Calculated properties

formula & symmetry & case & theory & remark & result \\
\hline
diamond-cubic Ge & - & vacancy paired with a substitutional sulfur dopant, at the measured lattice, charge 0, atom: S with 3 Ge at 2.42 Å, part of the defect & HSE06 ΔSCF on r²SCAN geometries & such values missed their lab check, which had only other elements; the ground state's spin is unsure; one k-point can split like atoms by about 0.3 eV & S 2p binding energy minus that of sulfur substituting for germanium in charge state 0 0.33 eV \\
monoclinic HfO$_2$ & - & sulfur atom occupying an oxygen lattice site paired with a calcium atom occupying a hafnium lattice site, charge -2, on the O site with 3 Hf at 2.04 to 2.14 Å, atom: S with 4 Hf at 2.37 to 3.13 Å, 8 O at 2.66 to 3.04 Å and 1 Ca at 2.70 Å, part of the defect & r²SCAN ΔSCF & such values missed their lab check, which had only other elements & S 2p binding energy minus that of sulfur substituting for oxygen in charge state 0 -0.64 eV; S 2p BE shift due to initial-state effects, relative to the S-on-O defect at q = 0 -0.63 eV; S 2p XPS shift due to final-state effects (referenced to sulfur substituting for oxygen in the 0 charge state) -0.01 eV \\
beta-Ga$_2$O$_3$ & C2/m & sulfur atom occupying an oxygen lattice site paired with a magnesium atom occupying a gallium lattice site, charge +1, on the Ga site with 6 O at 1.94 to 2.07 Å and the O site with 3 Ga at 1.84 to 1.94 Å, atom: S with 1 O at 1.70 Å, 2 Ga at 2.24 to 2.38 Å and 1 Mg at 2.68 Å, part of the defect & r²SCAN ΔSCF & such values missed their lab check, which had only other elements & S 2p binding energy minus that of sulfur substituting for oxygen in charge state 0 2.61 eV; S 2p BE shift due to initial-state effects, relative to the S-on-O defect at q = 0 2.46 eV; S 2p XPS shift due to final-state effects (referenced to sulfur substituting for oxygen in the 0 charge state) 0.15 eV \\
amorphous SiO2 on monolayer MoS2 & - & S atom (bonded to 3 Mo at 2.38 to 2.40 Å; 2.2 Å from the defect's centre; 1.6 Å into the monolayer MoS2 from the interface) at an S vacancy with added 2 F (charge 0; 0.8 Å into the monolayer MoS2 from the interface) in a stack & r²SCAN ΔSCF on HSE06+D3(BJ) geometries & atoms' shifts narrowly missed their lab check; one small model of the interface & S 2p core-level shift relative to the same atom in the defect-free structure 0.08 eV \\
4H-SiC & - & sulfur atom occupying a carbon lattice site paired with an oxygen atom occupying a carbon lattice site, 4H polytype, charge 0, on the C site with 4 Si at 1.89 Å and the C site with 4 Si at 1.88 to 1.90 Å, atom: S with 4 Si at 2.12 to 2.58 Å and 1 O at 2.44 Å, part of the defect & PBEsol ΔSCF on r²SCAN geometries & such values missed their lab check, which had only other elements & S 2p binding energy minus that of sulfur substituting for carbon in charge state +2 -1.55 eV \\
amorphous HfO$_2$/monolayer WS$_2$ stack & - & S atom (bonded to 3 W at 2.37 to 2.38 Å; 3.2 Å from the defect's centre; 1.4 Å into the monolayer WS2 from the other interface) at an S vacancy (charge -1; spin moment 1 μB; 1.5 Å into the monolayer WS2 from the interface) in a stack & r²SCAN ΔSCF on HSE06+D3(BJ) geometries & atoms' shifts narrowly missed their lab check; one small model of the interface; the mean of any spin-split line & S 2p core-level shift relative to the same atom in the defect-free structure -0.52 eV \\
zinc blende ZnS & F$\bar{4}$3m & aluminum atom occupying a zinc lattice site paired with an aluminum atom occupying a zinc lattice site, charge 0, atom: S with 2 Zn at 2.32 Å and 2 Al at 2.38 to 2.39 Å, 2.4 Å from the defect & PBEsol ΔSCF on r²SCAN geometries & such values missed their lab check, which had only other elements & change in sulfur 2p binding energy from its perfect-crystal value -0.28 eV \\
2H-MoS$_2$ & P6$_3$/mmc & interstitial hydrogen atom paired with a selenium atom occupying a sulfur lattice site, 2H polytype, at the measured lattice, charge -1, atom: S with 1 H at 1.44 Å and 3 Mo at 2.43 to 2.73 Å, 1.4 Å from the defect & HSE06 ΔSCF on r²SCAN geometries & such values missed their lab check, which had only other elements & change in sulfur 2p binding energy from its perfect-crystal value 0.05 eV \\